DFT results

HSE06 ΔSCF on r2SCAN+rVV10 geometries gives a surface Ga atom (bonded to 3 N, and to O of the adsorbate; level with the adsorbate-free surface's top heavy atom; Ga-N 1.91 to 1.94 Å, Ga-adsorbate O 2.08 Å) beside intact adsorbed CO2 on clean (10-10)-oriented GaN surface (adsorbate coverage of 1.01 per nm²) (remark: its lab check passed, but had no case like this) a Ga 2p3/2 chemical shift referenced to the substrate's own Ga 2p3/2 line of 1.22 eV.